Mg3Cu2Sn (P4/mmm) was studied in HSE06 hybrid DFT, where its heat of formation equals -0.1 eV atom⁻¹.
W2Ti2Si3Ge (Pm) was studied in r2SCAN meta-GGA, where its heat of formation equals -0.2 eV atom⁻¹.
Within r2SCAN meta-GGA, CuIn3N2S2 (P-4m2) is found to have a heat of formation of -0.3 eV atom⁻¹.
Within r2SCAN meta-GGA, AuLi2PSe4 (I-42m) is found to have a heat of formation of -0.6 eV atom⁻¹.
K2Li2ThS4 (C2/m) was studied in r2SCAN+D4+SOC, where its heat of formation equals -1.9 eV atom⁻¹.
Within MS1, Pb4CGe3 (Amm2) (remark: doubtful: it includes the strain energy of another functional's geometry) is found to have a heat of formation of 0.5 eV atom⁻¹.
Cd2SSe (Cm) was studied in optB86b-vdW (remark: doubtful: it includes the strain energy of another functional's geometry), where its heat of formation equals -0.6 eV atom⁻¹.
Within DFT (PBEsol), YTiO (P4/nmm) is found to have a heat of formation of -2.0 eV atom⁻¹.
Within TM, MoWOF8 (Cm) (remark: doubtful: it includes the strain energy of another functional's geometry) is found to have a heat of formation of -2.4 eV atom⁻¹.
Within r2SCAN meta-GGA, YCu5Te (P4/mmm) is found to have a heat of formation of 0.1 eV atom⁻¹.
MgScInGa (Pmmm) was studied in r2SCAN+D3(BJ)-ATM, where its heat of formation equals -0.5 eV atom⁻¹.
Within PET-MAD-S 1.6 (machine-learned potential), Ga5P3Sb2 (R3m) is found to have a heat of formation of -0.3 eV atom⁻¹.
Within HSE06 hybrid DFT, ScPS (P4/nmm) is found to have a heat of formation of -1.5 eV atom⁻¹.
Tl2CaF4 (I4/mmm) was studied in DFT-LDA, where its heat of formation equals -2.7 eV atom⁻¹.
LiNaAg2Se2 (P-3m1) was studied in PET-OMAD-S (machine-learned potential), where its heat of formation equals -0.6 eV atom⁻¹.
CsPbBiBr6 (P312) was studied in r2SCAN+D3(BJ) (remark: doubtful: it includes the strain energy of another functional's geometry), where its heat of formation equals -1.4 eV atom⁻¹.
Within BEEF-vdW, Cr3WCu4Al4 (I4mm) is found to have a heat of formation of -0.1 eV atom⁻¹.
YCuSnSe2S (Cc) was studied in SevenNet-l3i5 (machine-learned potential), where its heat of formation equals -1.0 eV atom⁻¹.
SrMgCu2As2 (P-3m1) was studied in r2SCAN meta-GGA, where its heat of formation equals -0.7 eV atom⁻¹.
ZnGa2SeS3 (Cm) was studied in DFT (PBEsol), where its heat of formation equals -0.7 eV atom⁻¹.
Within SCAN, L12 HfIr3 is found to have a heat of formation of -0.9 eV atom⁻¹.
InSBr (Pmn21) was studied in r2SCAN+D3(BJ), where its heat of formation equals -1.0 eV atom⁻¹.
CuAgZnTiS4 (I-4) was studied in DFT-LDA (remark: doubtful: it includes the strain energy of another functional's geometry), where its heat of formation equals -0.8 eV atom⁻¹.
Within SOGGA, PdWP2 (P63/mmc) is found to have a heat of formation of -0.5 eV atom⁻¹.